With r2SCAN, we obtain for the neutral point defect V_{Fe} (6-fold site) in Fe8 Ni1 Y3 (No. 166) (36 atoms per supercell) a density of states within about 0.4 eV of the Fermi energy of 0.699 states/eV per atom, a spin polarization ratio near the Fermi energy of -48.30 %, a net spin magnetic moment per cell of 52.99 Bohr magnetons and a max. atomic spin moment ms of 2.798 Bohr magnetons. Calculations on the Al4 Ni1 Rh5 (110) surface (No. 123) (film thickness 8.4 Å) with r2SCAN+rVV10 yield a net magnetization of 0.20 μB per atom. With PBEsol, we obtain for the neutral point defect V_{B} in B1 K3 P2 (No. 15) (24 atoms per supercell) a net spin magnetic moment per cell of 1 Bohr magnetons and a max. atomic spin moment ms of 0.174 Bohr magnetons. Calculations on a free-standing 2D crystal of Co3 Ni1 O8 (No. 166) (2 ML) with r2SCAN-L yield an E_vac − EF of 7.82 eV. With PBEsol, we obtain for the Ca1 Co2 Si2 (100) surface (No. 139) (film thickness 7.7 Å) a surface energy σ of 2.02 J m-2. Calculations on the neutral point defect Cu_{i} in Ba3 Cl2 O5 W1 (No. 11) (44 atoms per supercell) with HSE06 yield a computed width of the largest electronic gap close to EF of 3.455 eV, a computed energy separation between the highest filled and lowest empty states of 1.499 eV, a net spin magnetic moment per cell of 1 Bohr magnetons and a max. atomic spin moment ms of 0.407 Bohr magnetons. With optPBE-vdW, we obtain for a free-standing 2D crystal of Ni2 Se3 Te1 (No. 166) (1 monolayer) an E_vac − EF of 4.99 eV. Calculations on RhPtCu2 (R3m) with PBEsol (remark: without LO-TO splitting) yield a top zone-centre optical mode of 256 cm⁻¹. With SOGGA, we obtain for K2AgSb (Cmcm) a VRH shear modulus G of 10.21 GPa, an isotropic Young's modulus in the Voigt–Reuss–Hill (VRH) scheme of 26.15 GPa, a Poisson's ratio νH in the Hill approximation of 0.280, a longitudinal sound velocity vl (polycrystalline) of 2.933 km s⁻¹, a polycrystalline transverse sound velocity of 1.620 km s⁻¹ and a Debye temperature from elastic constants of 167.8 K. With PBEsol, we obtain for Ti3Nb2W2N7 (P3m1) a density of states within about 0.4 eV of the Fermi energy of 0.376 states/eV per atom. Calculations on the neutral point defect V_{Ni} (site 3 of 3) in Co3 Ni5 (No. 10) (32 atoms per supercell) with PBEsol yield a density of states within about 0.4 eV of the Fermi energy of 1.195 states/eV per atom, a spin polarization ratio near the Fermi energy of -65.94 %, a net spin magnetic moment per cell of 32.48 Bohr magnetons and a max. atomic spin moment ms of 1.774 Bohr magnetons. With HSE06+D3(BJ), we obtain for Pd4SeS7 (P3m1) a cell volume per atom of 16.4 Å^3/atom. Calculations on Hg4 S3 Se1 (No. 31) with r2SCAN yield a computed bandgap of 0.00 eV. With HSE06, we obtain for the Al6 Cu5 Rh1 (010) surface (No. 65) (film thickness 18.9 Å) a computed bandgap of 0.00 eV. Calculations on Ag2Ga2S3O (C2) with r2SCAN yield an average electron effective mass of 0.18 m0. With PBEsol, we obtain for a (001) film of Ca8Mg2Rh (about 13 Å thick (on the ordered crystal's own axes)) an E_vac − EF of 2.94 eV.